Computed values

r2SCAN+rVV10 predicts that an isolated W adatom on Al(111) whose top layer contains Zn at a fraction of 1/4 (remark: this method missed its lab check on metal adatoms; a lower site may have been missed; the adatom is metastable, as it's lower once it enters or rearranges the surface; the adatom is partly embedded, or the surface buckles under it; functionals disagree on its spin; the added element's arrangement is assumed) has an adsorption energy relative to the free atom (negative = bound) of -3.959 eV.
PBEsol predicts that an adsorbed Pt monomer on compressively strained Cu(110) (3%, biaxial) (remark: the same calculation in r2SCAN+rVV10 missed its lab check on metal adatoms; the adatom is metastable, as it's lower once it enters or rearranges the surface) has an adsorption energy relative to the free atom (negative = bound) of -6.051 eV.
RPBE predicts that a single Co adatom on Rh(111) under 3% of biaxial compression (remark: the same calculation in r2SCAN+rVV10 missed its lab check on metal adatoms) has an adsorption energy relative to the free atom (negative = bound) of -3.112 eV.
r2SCAN+rVV10 gives an yttrium adatom on platinum (111) (remark: this method missed its lab check on metal adatoms; the program warned about an electronic state) an adsorption energy relative to the free atom (negative = bound) of -7.581 eV.
PBEsol gives the Cu adatom on pseudomorphic 2 ML Ni/Ru(0001) (remark: the same calculation in r2SCAN+rVV10 missed its lab check on metal adatoms; the adatom is metastable, as it's lower once it enters or rearranges the surface; it's partly embedded in the top layer; the added element's arrangement is assumed) an adsorption energy relative to the free atom (negative = bound) of -3.757 eV.
r2SCAN+rVV10 gives a single C adatom on Ag(110) (remark: not checked against measurements; the adatom is metastable, as it's lower once it enters or rearranges the surface) an adsorption energy relative to the free atom (negative = bound) of -3.650 eV.